DFT results

transition state for diffusion of H into the stepped Mo(321) surface, weakest-bound H_ads of 6 per cell (10.8 atoms nm⁻²), between its minimum-energy sites on the surface and in the first 2.15 Å below, coadsorbates staying on the surface / rev-vdW-DF2 / h_H above the clean-surface top atomic plane -0.77 angstrom / shortest H–Mo distance 1.77 angstrom / distance between H and its nearest H neighbour in the adsorbed layer 2.23 angstrom / partial charge on H from Bader analysis -0.48 e
aqueous cleavage of the Si-C bond of Si(OH)3-CH2OH (a cluster model of a low-k film, as made or after a plasma) by F⁻, 3 additional explicit water molecules, 1 M etchant, associative mechanism / PBE0-D3(BJ)/SMD//B3LYP-D4 (remark: this method missed its lab check) / Gibbs energy change ΔG for forming the prereaction complex from the separated reactants at 25 °C 6.3 kJ/mol / Gibbs free energy of the first transition state (Si-F bond formation) relative to the separated reactants at 25 °C 39.8 kJ/mol / ΔG of the adduct intermediate with respect to the separate reactants at 25 °C 26.4 kJ/mol / G(TS2) − ΣG(isolated reactants) for Si–C bond breaking with H transfer at 25 °C 140.5 kJ/mol / free energy of the product complex with respect to the isolated reactants at 25 °C -87.6 kJ/mol